Calculated properties

Q: What does LAK on r2SCAN geometries give for an H atom (neighbours Zn at 1.75 Å (which has 3 O), In at 1.87 Å (4 O); nearest O at 2.76 and 2.76 Å; H at 2.13 Å) at an O vacancy holding two H (charge +1; as two H on metals; the missing O was bonded to 2 In, 1 Ga and 1 Zn; nearest metals In at 2.1 Å, Zn at 2.2 Å, Ga at 2.3 Å, In at 2.7 Å and Zn at 3.1 Å) in glassy InGaZnO4 (remark: a learned potential made the glass; the structure isn't a minimum in HSE06; this form is never the stable one in HSE06)?
A: The Fermi contact term of the ¹H hyperfine interaction is 56.6 MHz, the smallest-magnitude principal value of the ¹H hyperfine tensor is 52.5 MHz, the middle eigenvalue of the ¹H hyperfine matrix (ordered by magnitude) is 53.5 MHz and the ¹H hyperfine interaction along the principal axis of strongest coupling is 63.8 MHz.